Computed values

Compound	Space group	Theory	E(VB) − E(VB−1) [eV]
BeSb2O6	#136	r2SCAN	0.45
BaSrTiSe4	P21/m	r2SCAN+rVV10	0.03
La2AcGaN4	#63	r2SCAN	0.00
C9H6FeO8	#2	r2SCAN+rVV10	0.04
K3Nb2S11	#15	r2SCAN+rVV10	0.00
PbIn2O5	#63	r2SCAN	0.15
Cs2K4Zn2O5	#12	r2SCAN	0.10
Bi2O3	#60	r2SCAN	0.00
Li2AcInS4	#121	r2SCAN	0.55
K2SnS4	#12	r2SCAN+rVV10	0.32
Ag2ZnAlF7	Imma	r2SCAN	0.00
C19H14O4	#2	r2SCAN+rVV10	0.00
C2H7NO3S	#14	r2SCAN+rVV10	0.00
Pb2P2Se6	#14	r2SCAN+rVV10	0.00
Tb3YN4	Cmmm	r2SCAN	0.00
LiSrScCl6	#163	r2SCAN+rVV10	0.00
Cs2MgBe2S4	#12	r2SCAN	0.04
C5NCl5	#7	r2SCAN+rVV10	0.00
BaCaZnP2	#36	r2SCAN+rVV10	0.01
C15H12CdN4O4	#2	r2SCAN+rVV10	0.01
Bi2Mg4O9	#165	r2SCAN	0.00
ordered Na0.5Li0.5Al2SiO6H	#5	r2SCAN	0.00
C20H19F	#2	r2SCAN+rVV10	0.02
RbAcSiO4	#11	r2SCAN	0.00